{"compound": "Pd2Si", "space_group": "#189", "system": "Si-rich by 0.2 at.%", "method": "RPBE + transition-state theory with r²SCAN vibrations", "remark": "the same calculation in r2SCAN missed its lab check on diffusion in compounds; the vibrations may not be converged with the k-points; the crystal distorts easily, so it may depend on the cell; may be far off, as the crystal is nearly unstable; a lower path may exist", "lg D of Pd parallel to c at 100 °C, mass-transport diffusivity rather than tracer diffusivity, D in cm² s⁻¹": -20.5, "lg D of Pd parallel to c at 300 °C, mass-transport diffusivity rather than tracer diffusivity, D in cm² s⁻¹": -14.4, "lg D of Pd parallel to c at 400 °C, mass-transport diffusivity rather than tracer diffusivity, D in cm² s⁻¹": -12.7}